Calculated properties

Calculations on Pt3Cu5 in Cmmm, #65 with EAM (force field) (remark: without LO-TO splitting) yield a highest phonon wavenumber at q = 0 (without LO–TO splitting) of 254 cm^-1.
Calculations on Ti2Mn2Co2GaAl in P-4m2, #115 with PET-OMat-S (machine-learned potential) (remark: without LO-TO splitting) yield a highest phonon wavenumber at q = 0 (without LO–TO splitting) of 351 cm^-1.
With SevenNet-0 (machine-learned potential), we obtain for Li3Au8 in C2/m (remark: without LO-TO splitting) a highest phonon wavenumber at q = 0 (without LO–TO splitting) of 315 cm^-1.
With PBEsol, we obtain for CaB2Te4 in I4/m, #87 (remark: without LO-TO splitting) a highest phonon wavenumber at q = 0 (without LO–TO splitting) of 631 cm^-1.
Calculations on PtS in P42/mmc (-0.75% biaxial strain in the (001) plane) with LDA (remark: without LO-TO splitting) yield a highest phonon wavenumber at q = 0 (without LO–TO splitting) of 495 cm^-1.
Experimentally, GeO2 (rutile, P42/mnm) has a highest zone-centre phonon of 870 cm⁻¹ (B2g Raman). With HSE06, we obtain for cristobalite-type GeO2 in P41212, #92 (remark: without LO-TO splitting) a highest phonon wavenumber at q = 0 (without LO–TO splitting) of 980 cm^-1.
With MACE-MPA-0 (machine-learned potential), we obtain for Hg2Ge2Sb3P in C2 (remark: without LO-TO splitting) a highest phonon wavenumber at q = 0 (without LO–TO splitting) of 272 cm^-1.
With r2SCAN, we obtain for MgLaNi2P2 in P-3m1, #164 (remark: without LO-TO splitting) a highest phonon wavenumber at q = 0 (without LO–TO splitting) of 312 cm^-1.
With rVV10, we obtain for C22F14 in C2/m, #12 (under 8 GPa pressure) (remark: without LO-TO splitting) a highest phonon wavenumber at q = 0 (without LO–TO splitting) of 2282 cm^-1.
Calculations on Ti2WMoC4 in C2/m, #12 with PBEsol (remark: without LO-TO splitting) yield a highest phonon wavenumber at q = 0 (without LO–TO splitting) of 727 cm^-1.
Calculations on InAl2C in R-3m, #166 with MACE-MPA-0 (machine-learned potential) (remark: without LO-TO splitting) yield a highest phonon wavenumber at q = 0 (without LO–TO splitting) of 450 cm^-1.
Calculations on CsRbPtH4 in I-4m2 with PET-OMat-S (machine-learned potential) (remark: without LO-TO splitting) yield a highest phonon wavenumber at q = 0 (without LO–TO splitting) of 2017 cm^-1.
Calculations on NiGa3 in P42/mnm, #136 with PBEsol (remark: without LO-TO splitting) yield a highest phonon wavenumber at q = 0 (without LO–TO splitting) of 310 cm^-1.
With PET-OMat-S (machine-learned potential), we obtain for Hf3NbC2Si2 in P3m1, #156 (remark: without LO-TO splitting) a highest phonon wavenumber at q = 0 (without LO–TO splitting) of 601 cm^-1.
Calculations on RbCN in Pmmn, #59 with MACE-MPA-0 (machine-learned potential) (remark: without LO-TO splitting) yield a highest phonon wavenumber at q = 0 (without LO–TO splitting) of 2133 cm^-1.
With SevenNet-l3i5 (machine-learned potential), we obtain for TmCd3 in Pm-3m, #221 (remark: without LO-TO splitting) a highest phonon wavenumber at q = 0 (without LO–TO splitting) of 100 cm^-1.
Calculations on Ag2InAlSSe3 in P1, #1 with PET-OMAD-S (machine-learned potential) (remark: without LO-TO splitting) yield a highest phonon wavenumber at q = 0 (without LO–TO splitting) of 400 cm^-1.
Calculations on MgHg4STe4 in Imm2, #44 with PET-OMAD-S (machine-learned potential) (remark: without LO-TO splitting) yield a highest phonon wavenumber at q = 0 (without LO–TO splitting) of 308 cm^-1.
With PBEsol, we obtain for SrScAgTe3 in C2/m, #12 (remark: without LO-TO splitting) a highest phonon wavenumber at q = 0 (without LO–TO splitting) of 220 cm^-1.
Calculations on Ti2Ta2Cr2C3 in C2/m, #12 with MACE-MPA-0 (machine-learned potential) (remark: without LO-TO splitting) yield a highest phonon wavenumber at q = 0 (without LO–TO splitting) of 629 cm^-1.
With MACE-MPA-0 (machine-learned potential), we obtain for CoAl6Ge2 in P-6, #174 (remark: without LO-TO splitting) a highest phonon wavenumber at q = 0 (without LO–TO splitting) of 323 cm^-1.
With Stillinger-Weber (force field), we obtain for Cd2HgZnS4 in Pm, #6 (remark: without LO-TO splitting) a highest phonon wavenumber at q = 0 (without LO–TO splitting) of 425 cm^-1.
With optB88-vdW, we obtain for NiIn4 in Im-3m, #229 (remark: without LO-TO splitting) a highest phonon wavenumber at q = 0 (without LO–TO splitting) of 192 cm^-1.
Calculations on Li2CdSiTe4 in P1, #1 with SevenNet-0 (machine-learned potential) (remark: without LO-TO splitting) yield a highest phonon wavenumber at q = 0 (without LO–TO splitting) of 334 cm^-1.